With DFT-r2SCAN, we obtain for La4YIn5 in P4/mmm a volume of 30.1 A^3/atom.